Q: What does RPBE//r2SCAN+rVV10 give for the etch reaction AlF3(s) + C2H6(g) → AlF2(C2H5)(g) + HF(g) of AlF3 bulk phase [R-3c] (remark: only r2SCAN+rVV10 has a lab check's verdict)?
A: The total reaction energy per atom removed is 3.56 eV.

Q: What does ωB97M-V//r2SCAN+rVV10 give for the etch reaction SnF4(s) + CH4(g) → SnF3(CH3)(g) + HF(g) of SnF4 bulk phase [I4/mmm] (remark: only r2SCAN+rVV10 has a lab check's verdict)?
A: The total reaction energy per atom removed is 2.17 eV.

Q: What does RPBE//r2SCAN+rVV10 give for the etch reaction LaF3(s) + HBr(g) → LaF2Br(g) + HF(g) of LaF3 bulk phase [P-3c1] (remark: only r2SCAN+rVV10 has a lab check's verdict)?
A: The total reaction energy per atom removed is 2.37 eV.

Q: What does HSE06-D3(BJ)//r2SCAN+rVV10 give for the reaction Zr* + 4 F* + 4 HI(g) → Zr vacancy + ZrI4(g) + 4 HF(g) at a top Zr atom (originally bonded to 6 F) on beta-ZrF4 (100) (periodic surface cell, 1.54 nm² in area) (remark: r2SCAN+rVV10 missed its lab check on which materials etch)?
A: The total reaction energy per atom removed is 3.84 eV.

Q: What does ωB97M-V//r2SCAN+rVV10 give for the etch reaction YF3(s) + 3 CH3OH(g) → Y(OCH3)3(g) + 3 HF(g) of YF3 bulk phase [Pnma] (remark: only r2SCAN+rVV10 has a lab check's verdict)?
A: The total reaction energy per atom removed is 6.55 eV.

Q: What does rev-vdW-DF2//r2SCAN+rVV10 give for the reaction Hf* + 4 F* + Hacac(g) → Hf vacancy + HfF3(acac)(g) + HF(g) at a top Hf atom (originally bonded to 5 F and 1 O) on amorphous HfO2 surface with an F coverage of 6.7 nm⁻² (periodic surface cell, 1.19 nm² in area) (remark: r2SCAN+rVV10 missed its lab check on which materials etch; one patch of a glass that a learned potential made; the surface is metastable, as it has a lower form)?
A: The total reaction energy per atom removed is 3.23 eV.

Q: What does RPBE//r2SCAN+rVV10 give for the reaction Li* + F* + HNMe2(g) → Li vacancy + Li(NMe2)(g) + HF(g) at a top Li atom (originally bonded to 5 F) on LiF (100) (periodic surface cell, 1.18 nm² in area) (remark: r2SCAN+rVV10 missed its lab check on which materials etch)?
A: The total reaction energy per atom removed is 4.93 eV.

Task: estimate the r2SCAN+rVV10 result for the reaction Ga* + 3 F* + TMEDA(g) → Ga vacancy + GaF3(TMEDA)(g) (TMEDA = tetramethylethylenediamine) at a top Ga atom (originally bonded to 3 F and 2 O) on F-terminated β-Ga2O3(010) (11.6 F/nm²) (periodic surface cell, 1.37 nm² in area) (remark: not checked against measurements; the surface is metastable, as it has a lower form).
Answer: total reaction energy per atom removed 2.61 eV

Task: estimate the RPBE//r2SCAN+rVV10 result for the reaction Zn* + 2 F* + 2 Hhfac(g) → Zn(hfac)2(g) + 2 HF(g) at the added Zn atom (originally bonded to 5 F) on ZnF2(110) with one added ZnF2 unit (1.65 nm² cell) (remark: r2SCAN+rVV10 missed its lab check on which materials etch; a structure isn't fully relaxed).
Answer: total reaction energy per atom removed 0.01 eV

Q: What does ωB97M-V//r2SCAN+rVV10 give for the reaction Zr* + 4 F* + 4 Hacac(g) → Zr vacancy + Zr(acac)4(g) + 4 HF(g) at a top Zr atom (originally bonded to already come out onto the surface, 6.4 Å from its site, and has 6 F) on fluorinated monoclinic ZrO2(-111), with 18.0 F per nm² (in a rebuilt form of the surface, 1.33 nm² cell) (remark: r2SCAN+rVV10 missed its lab check on which materials etch; the surface has many rebuilt forms, and lower ones may exist; the surface is metastable, as it has a lower form)?
A: The total reaction energy per atom removed is 2.27 eV.

Task: estimate the HSE06-D3(BJ)//r2SCAN+rVV10 result for the reaction In* + 3 HCl(g) + pyridine(g) → In vacancy holding 3 H + InCl3(py)(g) (py = pyridine) at a top In atom (originally bonded to 5 O) on clean In2O3(111), bixbyite (D5_3) structure (periodic surface cell, 1.78 nm² in area) (remark: not checked against measurements; the last uptake includes an O atom's return to its site).
Answer: total reaction energy per atom removed -2.88 eV

Task: estimate the r2SCAN+rVV10 result for the reaction Co* + 2 Cl* + NMe3(g) → Co vacancy + CoCl2(NMe3)(g) at a top Co atom (originally bonded to 5 Cl) on CoCl2 (10-14) (periodic surface cell, 1.49 nm² in area) (remark: not checked against measurements).
Answer: total reaction energy per atom removed 1.41 eV

Q: What does ωB97M-V//r2SCAN+rVV10 give for the etch reaction AgCl(s) + 2 PMe3(g) → AgCl(PMe3)2(g) of bulk AgCl [Fm-3m] (remark: only r2SCAN+rVV10 has a lab check's verdict)?
A: The total reaction energy per atom removed is -0.10 eV.

Task: estimate the rev-vdW-DF2//r2SCAN+rVV10 result for the reaction Hf* + 4 F* + Hacac(g) → Hf vacancy + HfF3(acac)(g) + HF(g) at a top Hf atom (originally bonded to 6 F) on glassy HfF4 (periodic surface cell, 1.39 nm² in area) (remark: r2SCAN+rVV10 missed its lab check on which materials etch; one site of one small amorphous model).
Answer: total reaction energy per atom removed 2.05 eV

Task: estimate the RPBE//r2SCAN+rVV10 result for the reaction Co* + 4 PF3(g) → Co(PF3)4(g) at the added Co atom (originally bonded to 3 Co) on Co(0001) with an adatom (periodic surface cell, 1.31 nm² in area) (remark: not checked against measurements; a structure isn't fully relaxed).
Answer: total reaction energy per atom removed -1.58 eV

Q: What does HSE06-D3(BJ)//r2SCAN+rVV10 give for the etch reaction CaF2(s) + CH4(g) → CaF(CH3)(g) + HF(g) of CaF2 bulk phase [Fm-3m] (remark: only r2SCAN+rVV10 has a lab check's verdict)?
A: The total reaction energy per atom removed is 7.21 eV.

Task: estimate the RPBE//r2SCAN+rVV10 result for the reaction Ru* + 2 Hhfac(g) → Ru(hfac)2(g) + H2(g) at the added Ru atom (originally bonded to 3 Ru) on Ru(0001) with an adatom (periodic surface cell, 1.57 nm² in area) (remark: not checked against measurements; its electronic state is in doubt).
Answer: total reaction energy per atom removed 0.57 eV

Task: estimate the RPBE//r2SCAN+rVV10 result for the etch reaction MnCl2(s) + 2 PMe3(g) → MnCl2(PMe3)2(g) of bulk MnCl2 [R-3m] (remark: only r2SCAN+rVV10 has a lab check's verdict).
Answer: total reaction energy per atom removed -0.58 eV

Q: What does ωB97M-V//r2SCAN+rVV10 give for the reaction Al* + 3 F* + 2 SiCl4(g) → Al vacancy + AlFCl2(g) + 2 SiFCl3(g) at a top Al atom (originally bonded to 3 O and 3 F) on α-Al2O3(0001) slab with a fluorinated surface holding 15.3 F per nm² (periodic surface cell, 1.37 nm² in area) (remark: r2SCAN+rVV10 missed its lab check on which materials etch)?
A: The total reaction energy per atom removed is 4.06 eV.

Task: estimate the r2SCAN+rVV10 result for the reaction Sn* + 4 F* + CH3OH(g) → Sn vacancy + SnF3(OCH3)(g) + HF(g) at a top Sn atom (originally bonded to 5 O and 1 F) on fluorinated (110)-oriented rutile SnO2 with a surface fluorine concentration of 9.3 atoms nm⁻² (periodic surface cell, 1.29 nm² in area) (remark: this method missed its lab check on which materials etch; sensitive to the slab's thickness).
Answer: total reaction energy per atom removed 6.18 eV

Task: estimate the rev-vdW-DF2//r2SCAN+rVV10 result for the etch reaction InF3(s) + 2 H2(g) → InH2F(g) + 2 HF(g) of InF3 bulk phase [R-3c] (remark: only r2SCAN+rVV10 has a lab check's verdict).
Answer: total reaction energy per atom removed 3.44 eV

Task: estimate the rev-vdW-DF2//r2SCAN+rVV10 result for the reaction Zr* + 4 F* + 4 Sn(acac)2(g) → Zr vacancy + Zr(acac)4(g) + 4 SnF(acac)(g) at a top Zr atom (originally bonded to 6 F) on beta-ZrF4 (-111) (periodic surface cell, 1.80 nm² in area) (remark: r2SCAN+rVV10 missed its lab check on which materials etch).
Answer: total reaction energy per atom removed 1.42 eV

Q: What does r2SCAN+rVV10 give for the etch reaction CuCl2(s) + Hhfac(g) → CuCl(hfac)(g) + HCl(g) of CuCl2 bulk phase [C2/m]?
A: The total reaction energy per atom removed is 1.62 eV.

Task: estimate the r2SCAN+rVV10 result for the reaction Ni* + 2 Cl* + 2 N2H4(g) → Ni vacancy + NiCl2(N2H4)2(g) at a top Ni atom (originally bonded to 5 Cl) on NiCl2 (10-14) (periodic surface cell, 1.44 nm² in area) (remark: not checked against measurements; another spin state is close in energy).
Answer: total reaction energy per atom removed 0.52 eV